DFT results

MgCdZnO3 (P3m1), +1.5% [1-100] uniaxial strain by r²SCAN => unit-cell parameter a 3.349 Å, lattice parameter c 8.323 Å, ρ_calc 5.198 g/cm^3, mean nearest-neighbour distance 1.998 Å, shortest bond length from O to its first coordination sphere 1.942 Å, longest O bond length in the first coordination shell 2.205 Å